Computed values

At the revPBE0 level, CuAu-ordered CuInSe2 shows a theoretical band gap of 1.35 eV. Experimentally, CuInSe2 (chalcopyrite, I-42d) has a band gap of 1.0 eV (298 K).
At the BEEF-vdW level, YPt2Li intermetallic (I4/mmm) shows a lowest optical phonon at the zone centre (negative if imaginary) of 88.74 cm⁻¹.
At the DFT-PBEsol level, TaTiW2 (P2/m) shows a lowest optical phonon at the zone centre (negative if imaginary) of 125.2 cm⁻¹, an electron-phonon coupling constant λ of 0.665 and an electrons' mean free path at 300 K of 4.511 nm.
According to DFT-PBEsol, the titanium copper boride TiCuB (Cmcm) has an elastic Debye temperature of 703.2 K.
At the MACE-MPA-0 (machine-learned potential) level, FeCu5Pt2 intermetallic (I4/mmm) (remark: not the ground state) shows a shear modulus (Hill average) of 55.88 GPa, a Young's modulus (Hill average) of 150.2 GPa, a highest zone-centre vibration of the computed cell of 232.3 cm⁻¹, a Poisson's ratio (Hill average) of 0.344, a longitudinal speed of sound in a polycrystal of 4.404 km/s and a transverse speed of sound in a polycrystal of 2.149 km/s.
According to DFT-r2SCAN, the sodium strontium rubidium chloride NaSr2RbCl6 (R3) has a density of 2.563 g/cm³, a mean distance to the nearest neighbour of 2.907 Å, a lattice constant a of 7.523 Å, a lattice constant c of 19.69 Å and a mean distance from the Rb site to its 6 nearest neighbours of 3.302 Å.
At the r2SCAN-L level, Mo6SnPt (Pm-3) shows a volume of 16.2 Å³ per atom.
According to DFT-r2SCAN, CrNi2 (P63/mmc) (remark: doubtful; without LO-TO splitting) has a highest zone-center phonon of 300 cm⁻¹.
According to optB86b-vdW, Hf3CN2 (Immm) has a formation energy of -1.74 eV per atom.
At the DFT-HSE06 level, Mg2Pd2Al intermetallic (Immm) (under uniaxial strain of +1.5% in the [001] direction) shows a theoretical band gap of 0.00 eV.
At the DFT-r2SCAN level, the iron gold fluoride FeAuF6 (R-3) (-1.6% biaxial strain parallel to (10-10)) shows a largest spin moment on one atom of 3.995 μB, an energy relative to the unstrained cell of 1.348 meV/atom and a mean in-plane stress, positive in tension of -0.967 GPa.
At the PET-OMat-S (machine-learned potential) level, Heusler ZrPd2Al shows a volume of 16.8 Å³ per atom.